Simulation summary

| compound | symmetry | case | theory | remark | substitutional energy [eV] |
|---|---|---|---|---|---|
| NaCl-type MnN | - | point defect Ag_Mn, 1 in 16 | SCAN+rVV10 | not the ground state; doubtful: it includes the strain energy of another functional's geometry | 3.93 |
| La2Te5 | P21/m | point defect P_Te (site 5 of 5), 1 in 20 | r2SCAN+D3(BJ) | - | 1.07 |
| ZnCePO | R-3m | point defect N_O, 1 in 8 | PBEsol | - | 2.87 |
| ordered TaTi3Si2.5Ge1.5 | Pm | point defect Nb_Ta (next to 3 Ge, 5 Si, 2 Ta and 2 Ti), 1 in 4 | r2SCAN+SOC | doubtful: it includes the strain energy of another functional's geometry | -0.25 |
| Pd7Fe | Fm-3m | point defect Ru_Fe, 1 in 4 | r2SCAN+rVV10 | doubtful: it includes the strain energy of another functional's geometry | 1.29 |
| Ga2CuV | P4/mmm | point defect Ag_Cu, 1 in 8 | optB86b-vdW | doubtful: it includes the strain energy of another functional's geometry | 0.70 |
| VMo3S6Se2 | Imm2 | point defect As_Se, 1 in 4 | r2SCAN+D3(BJ) | - | 1.65 |
| Ti2ScSr3O9 | P-3m1 | point defect Zr_Sr (site 2 of 2), 1 in 6 | PBEsol | - | -2.01 |
| Ba3Si2As4 | C2/c | point defect Pb_As (next to 2 Si), 1 in 16 | PBEsol | - | 1.96 |
| AlIn5N3As3 | Cm | point defect Si_As (site 2 of 3), 1 in 9 | LDA | doubtful: it includes the strain energy of another functional's geometry | 1.26 |
| InAgSe2 | R-3m | point defect Ga_In, 1 in 7 | PBEsol | - | 0.23 |
| Sr2Mg2SiGe | P4mm | Pb substituting for Mg, 1 in 8 | MS-B86bl | doubtful: it includes the strain energy of another functional's geometry | 1.06 |
| Ca2GeS4 | Ama2 | point defect Al_Ge, 1 in 4 | PBEsol | - | -0.29 |
| ordered Cd0.6Hg0.4Se | Cm | point defect P_Se (site 3 of 5), 1 in 15 | HSE06 | doubtful: it includes the strain energy of another functional's geometry | 2.44 |
| ordered ZnSn0.5Si0.5P2 | I-4 | point defect Ge_P, 1 in 16 | PET-MAD-S 1.6 (machine-learned potential) | - | 1.39 |
| orthorhombic CuGeO3 | Pmma | point defect Te_Ge, 1 in 6 | rVV10 | not the ground state | 3.06 |
| ZnS | P3m1 | point defect Na_Zn (site 2 of 8), 1 in 24 | PBEsol | - | 1.27 |
| AlInScN3 | P3m1 | point defect Hg_In (site 1 of 2), 1 in 6 | SevenNet-l3i5 (machine-learned potential) | - | 2.93 |
| Al4NiPt2Ru | I4/mmm | point defect Au_Ni, 1 in 4 | HSE06 | - | 0.97 |
| orthorhombic ZnGeN2 | Pna21 | Be substituting for Zn, 1 in 8 | HSE06 | doubtful: it includes the strain energy of another functional's geometry | -1.18 |
| zinc-blende CdS | F-43m | Se substituting for S, 1 in 16 | LDA | - | 0.60 |
| WNb2Hf2C5 | R3m | point defect Ge_C (next to 6 Hf), 1 in 20 | r2SCAN | - | 4.26 |
| SnFrTe3 | P-1 | point defect Bi_Sn, 1 in 6 | r2SCAN | - | 0.81 |
| WYN2 | Pnma | point defect P_N (next to 3 W and 3 Y), 1 in 16 | PBEsol | - | 2.75 |